Computed values

* wurtzite Al0.75Sc0.25N with Mg on 8.33% of the cation sites and Zr on 8.33% of the cation sites, stress-free, one quasi-random Al28Sc12Zr4Mg4N48 cell: DFT-PBEsol open-circuit longitudinal sound velocity along the c axis 7.99 km s⁻¹
* amorphous HfO$_2$ surface with an OH density of 6.7 nm⁻², reaction [C6H6N]* + HfCp2Cl2 → Cl* + [C6H6N]Hf(C5H5)2Cl (HfCp2Cl2 = dichlorobis(cyclopentadienyl)hafnium) at a full inhibitor layer of aniline (bound by aniline + OH* → C6H6N* + H2O; 4.2 per nm²), 1.19 nm² cell, gas at 10 Pa: transition-state theory on optB88-vdW//r2SCAN+rVV10 (remark: not checked against measurements; one patch of a glass that a learned potential made; with estimated vibrations) log10 of the net turnover frequency in s⁻¹ at 150 °C, neglecting competing reactions -15.9, log10 of the net turnover frequency in s⁻¹ at 250 °C, neglecting competing reactions -12.9, log10 of the net turnover frequency in s⁻¹ at 350 °C, neglecting competing reactions -10.9
* Si(100)-(2×1), with one H on each dimer atom, carrying the product of MoO2Br2 → MoOBr2(H)* + O* (with what it took from the surface in brackets), reaction MoHOBr2* + H2 → MoH2Br2(OH)*, 1.18 nm² cell: HSE06-D3(BJ)//r2SCAN+rVV10 (remark: not checked against measurements) reaction energy from the separated reactants to the adsorbed products 0.40 eV
* silanol-terminated SiO$_2$ (α-cristobalite, (101) face) with 4.9 single ≡Si–OH sites per nm², surface O atom (bonded to Si, and to Hf of the adsorbate; 0.4 Å below the adsorbate-free surface's top heavy atom) beside the adsorbed product of the step O-Hf(C5H5)(NMe2)2* + iPrOH → O-Hf(C5H5)(NMe2)(OiPr)* + HNMe2 (earlier: HfCp(NMe2)3 binds at O-H and loses NMe2 as HNMe2), coverage 0.61 per nm²: r2SCAN ΔSCF on r2SCAN+rVV10 geometries (remark: its lab check passed, but had no case like this; the product may have lower forms) O 1s BE (vs. E$_{vac}$ of the adsorbate-free surface, one-point calibration to experiment) 536.50 eV, O 1s binding energy shift relative to the substrate peak -1.47 eV, ΔBE_initial(O 1s) vs. substrate peak -0.77 eV, O 1s XPS shift due to final-state effects, measured from the substrate's own peak -0.70 eV
* tetragonal tungsten silicide W$_5$Si$_3$ [I4/mcm, tetragonal], point defect C$_{\mathrm{Si}}$, the 4a Si site: DFT-r2SCAN relaxation volume V$_{rel}$ calculated with a supercell of 192 lattice sites -4.0 Å³, distance from the point-defect atom to the closest silicon atom 1.97 Å, off-center displacement of the C defect atom 0.64 Å, net atomic charge of the C defect atom from Bader analysis -1.72 e
* a-InGaZnO$_4$ cooled at a rate of 3 × 10¹² K/s, In atom (bonded to 6 O; 3.88 Å from the defect) at interstitial H (charge -1; as a hydroxyl; nearest metals Ga at 2.4 Å, Zn at 2.6 Å, Ga at 2.6 Å, In at 2.7 Å and In at 2.9 Å): LAK on r2SCAN geometries (remark: such values missed their lab check, which had only other elements; a learned potential made the glass; metals trap two of the electrons, and in HSE06 such forms are almost never as stable as charge +1; includes a lasting rearrangement of the glass) ¹¹⁵In quadrupole coupling C_Q (eQV_zz/h) 205 MHz
* clean β-Ga$_2$O$_3$(010) slab, surface Ga atom (bonded to 5 O; 1.7 Å below the adsorbate-free surface's top heavy atom) beside the adsorbed product of the step HfCl4 → HfCl3* + Cl*, coverage 0.73 per nm²: r2SCAN ΔSCF on r2SCAN+rVV10 geometries (remark: its lab check passed, but had no case like this; the surface is metastable, as it has a lower form; the product may have lower forms) Ga 2p3/2 binding energy shift relative to the substrate peak 0.80 eV, ΔBE_initial(Ga 2p3/2) vs. substrate peak 0.88 eV, Ga 2p3/2 XPS shift due to final-state effects, measured from the substrate's own peak -0.08 eV
* free pair of neutral hydrogen and hafnium atoms, lowest electronic state found, spin-unrestricted: scalar-relativistic Hartree-Fock (remark: unlike r2SCAN's) twice the total spin projection (2S_z) at 0.07 Å 5, twice the total spin projection (2S_z) at 0.25 Å 5, twice the total spin projection (2S_z) at 0.3 Å 5, twice the total spin projection (2S_z) at 0.35 Å 5